Compound  Symmetry  Case  Method  Remark  Result
amorphous indium gallium zinc oxide with an atomic ratio of In:Ga:Zn = 2:1:3  -  O atom (bonded to 3 In and 1 Ga; 3.00 Å from the defect) at an O vacancy holding one H (charge -1; as H on metal; the missing O was bonded to 1 Ga and 3 Zn; nearest metals Ga at 1.8 Å, Zn at 1.9 Å, Zn at 2.5 Å, Zn at 2.9 Å and Zn at 3.3 Å)  LAK on r2SCAN geometries  such values missed their lab check; a learned potential made the glass; it may ionize in a larger cell; metals trap two of the electrons, and in HSE06 such forms are almost never as stable as charge +1; the sign means little, as η is near 1  ¹⁷O quadrupole coupling C_Q (eQV_zz/h) 1.88 MHz
OH adsorbed on α-cristobalite SiO2(101) with 4.9 Si-H per nm²  -  coverage 0.61 per nm², intact  rev-vdW-DF2//r2SCAN+rVV10  not checked against measurements; at best metastable, as a reacted form is lower in r2SCAN+rVV10  binding energy to the surface (negative if bound) -0.14 eV
the gas-phase dissociation HfCp(NH2)2 → HfCp(NH2) + NH2  -  -  CCSD(T)//ωB97X-D3(BJ)  not checked against measurements  ΔE$_{diss}$(0 K) 4.38 eV
interstitial O near the interface of amorphous HfO2 on amorphous In2O3  -  6.8 Å into the amorphous In2O3 from interface 1, bonded to 1 In + 2 O at charge +2, bonded to 4 In at charge -2  r2SCAN  one site in one model; a metastable level in HSE06; the glass itself may hold the carrier; the defect moves or rebonds away from this site; the same calculation in HSE06 missed its lab check  (+1/0) charge transition level above the a-In$_2$O$_3$ VBM 0.47 eV
amorphous Al2O3 on amorphous InGaZn4O7  -  O vacancy with 2 N in place of 2 O beside it (charge 0; 0.7 Å into the amorphous Al2O3 from the interface; nearest its centre are N at 1.0 Å, Al at 1.3 Å and Al at 1.7 Å) in a stack  PBEsol on HSE06 geometries  atoms' shifts narrowly missed their lab check; one small model of the interface; includes a wider rearrangement of the stack; atoms move off their sites  defect-induced O 1s core-level binding energy shift (initial-state approximation, single atom at 3.4 Å from the defect centre, higher-valued of 2 groups there) 0.48 eV; O 1s ΔBE due to the defect (initial state, single atom, r = 3.6 Å from the defect centre) 0.60 eV; O 1s ΔBE due to the defect (initial state, single atom, r = 3.8 Å from the defect centre) 0.16 eV; O 1s ΔBE due to the defect (initial state, single atom, r = 4.0 Å from the defect centre) -0.10 eV; O 1s ΔBE due to the defect (initial state, single atom, r = 4.3 Å from the defect centre) -0.72 eV; O 1s ΔBE due to the defect (initial state, single atom, r = 4.5 Å from the defect centre) 0.11 eV
4H-SiC(0001) slab whose top Si atoms each carry one OH  -  ordered monolayer of the aminosilane C16H34F3NSi (O-H* + R-SiMe2(NMe2) → O-SiMe2R* + HNMe2, R = 12,12,12-trifluorododecyl), 3.05 molecules/nm², 1 per cell  optB88-vdW on rev-vdW-DF2 geometries  this kind of calculation missed its lab check; on the hexagonally stacked one of this polytype's two terraces; such changes were mostly too negative; the uncoated slab has two close forms, which differ in work function; the reference surface relaxed to a lower form  work function shift relative to the uncoated surface, from the vacuum potential step in the absence of band bending 1.13 eV
gas-phase ligand exchange Pt(acac)2 + Al(CH3)2Cl → Pt(acac)Cl + Al(acac)(CH3)2  -  acac: acetylacetonate  PBE0-D3(BJ)//ωB97X-D3(BJ)  not checked against measurements  singlet TS enthalpy at 298 K with respect to the isolated reactants (step 2 of 2) -82.5 kJ/mol
α-GeSe  Pnma, no. 62  Pd incorporated on the Ge sublattice (Pd$_{Ge}$)  r2SCAN+rVV10  the spin is unsure  unpaired electron count at charge 0 0.0; unpaired electron count at charge -1 1; unpaired electron count at charge -2 0.0; μ_Pd in the PAW sphere at defect charge state q = -1 0.35 Bohr magnetons
the reaction Ni(CO)4* → Ni(CO)3* + CO* on Al/Ni-terminated NiAl(110) precovered with 12.8 Al per nm²  -  0.94 nm² cell  rev-vdW-DF2  this method missed its lab check on clean surfaces' barriers; the saddle has no imaginary mode on a rigid slab; the surface itself rearranges; the clean surface was searched harder than the layer; the clean surface's value is doubtful  transition-state energy relative to that on the clean surface, both referenced to the gas phase 1.48 eV
elementary step CH$_3$OH* → CH$_2$OH* + H* on PF$_3$-covered Rh(111) with 3.0 preadsorbed PF$_3$ per nm²  -  slab cell with a surface area of 1.01 nm²  harmonic transition-state theory on optB88-vdW//rev-vdW-DF2  the same calculation in rev-vdW-DF2 missed its lab check on clean surfaces' barriers; any barrier to entering the layer is left out  common logarithm of the reaction probability per surface collision from the gas phase at 300 °C, layer blocking not included -2.5
HfZrO$_4$  Pc, no. 7  pair made of Sc incorporated on the Hf sublattice and Sc incorporated on the Hf sublattice (Sc$_{Hf}$–Sc$_{Hf}$), polar orthorhombic phase, Hf and Zr in alternate (001) planes, charge -1, spin 1/2, about C1 symmetry, nucleus: Sc with 7 O at 2.11 to 2.31 Å, part of the defect, 2.15 Å from the atom with the most spin  DD-PBE0 on HSE06 geometries  not checked against measurements; this charge is never the stable one; the sign means little, as η is near 1  C$_Q$(⁴⁵Sc) -9.05 MHz
clean Ag(111)  -  reaction N2H4 → NHNH2* + H* (dissociative adsorption), in-plane supercell area 1.15 nm²  r2SCAN+rVV10  -  TS bond length of the H–N bond that is cleaved 1.80 Å; lower bound on the TS imaginary frequency 1073 cm⁻¹